Formula; Space group; System; Functional; Result
Co4Pd5PtNi2; P1; P1 order with 40% unlike pairs; r2SCAN; magnetic moment 0.96 μB/atom
Sc5HfLi4; P4/mmm; -; MGGAC; electronic density of states near the Fermi level (within about 0.2 eV) 1.210 states/eV per atom